We ran r2SCAN meta-GGA on Ga3AlAs3Sb [R3m, rhombohedral] (under +2.4% shear between [0001] and [1-100]) and found that its lowest optical-branch frequency at the BZ center (negative for an imaginary mode) is 44.17 cm-1.